{"compound": "elemental ruthenium (Ru)", "system": "migration of the fluorine interstitial, path: the lowest for long-range travel along one line", "method": "RPBE", "remark": "the same calculation in PBEsol missed its lab check", "lowest principal value of the migration dipole tensor, P_saddle − ⟨P_ground⟩ with the ground state averaged over its orientations (positive when it dilates the lattice) [eV]": -17.9, "intermediate principal component of the activation elastic dipole, saddle point minus orientation-averaged ground state (positive if it expands the crystal) [eV]": 7.7, "maximum eigenvalue of the elastic dipole difference P_saddle − ⟨Pgs⟩, with ⟨ ⟩ the average over orientations (positive = expansive) [eV]": 7.7}